DFT results

## C2H6MnO6P2 [P-1]
r2SCAN+rVV10 results
computed min. direct gap: 4.05 eV

## monoclinic sodium palladium chromium sulfide Na3PdCr2S6 [No. 12]
HSE results
computed min. direct gap: 1.00 eV

## tetragonal Li4Am(BO3)2 [No. 136]
r²SCAN results
computed min. direct gap: 0.28 eV
computed band gap with SOC: 0.00 eV

## NaAcOsO6 [P312]
HSE results
computed min. direct gap: 2.21 eV
computed band gap with SOC: 2.09 eV
computed direct band gap with SOC: 2.11 eV

## monoclinic PbHF3 [No. 11]
HSE results
computed min. direct gap: 6.22 eV
computed band gap with SOC: 5.40 eV
computed direct band gap with SOC: 5.77 eV

## monoclinic strontium rhenium oxide Sr3ReO6 [No. 14]
HSE results
computed min. direct gap: 1.13 eV

## RbBr·H2O [Pmma]
HSE results
computed min. direct gap: 5.58 eV
computed band gap with SOC: 5.46 eV
computed direct band gap with SOC: 5.46 eV

## monoclinic rubidium mercury fluoride RbHgF4 [No. 15]
HSE results
computed min. direct gap: 2.27 eV
computed band gap with SOC: 2.20 eV

## monoclinic Li2Pd(OH)6·2H2O [No. 14]
HSE results
computed min. direct gap: 4.20 eV
computed band gap with SOC: 4.11 eV

## K2UO4 [Pbam]
r²SCAN results
computed min. direct gap: 2.29 eV
computed band gap with SOC: 1.98 eV

## monoclinic SrGaO2Cl [No. 12]
HSE results
computed min. direct gap: 5.52 eV
computed band gap with SOC: 5.10 eV

## monoclinic Pr4(SeO3)2(SeO4)F6 [No. 15]
HSE results
remark: 4f levels left out
computed min. direct gap: 5.92 eV

## C15H10F6S2 [P-1]
HSE results
computed min. direct gap: 3.67 eV
computed band gap with SOC: 3.67 eV

## CsNaTiSe3 [Cmcm]
HSE results
computed min. direct gap: 1.94 eV
computed band gap with SOC: 1.84 eV

## monoclinic C22H18Br2N2O8 [No. 12]
HSE results
computed min. direct gap: 3.32 eV
computed band gap with SOC: 3.31 eV

## ZnCr2GeO6 [R3]
HSE results
computed min. direct gap: 4.31 eV